Computed values

According to r2SCAN on r2SCAN+rVV10 geometries, a substrate-free ZrO2 film with a thickness of 6 cation layers, cut parallel to the (010) plane of the polar Pca21 crystal (polar axis c, with 2 × (O replaced by NH) on each face per 27 Å² cell) (remark: not checked against measurements; sensitive to the arrangement of H) has an absolute vacuum-level difference between the two surfaces of 0.00 eV.

At the PBEsol on r2SCAN+rVV10 geometries level, an unsupported 6-cation-layer Hf0.5Zr0.5O2 (010) slab cleaved from the antipolar Pbca phase (indexed on a 10.0 × 5.2 × 5.1 Å cell, Hf and Zr in alternate planes, with 5 H2O taken up on each face per 51 Å² cell) (remark: not checked against measurements; some molecules are loosely bound and turn easily; sensitive to the arrangement of H) shows an absolute vacuum-level difference between the two surfaces of 0.18 eV.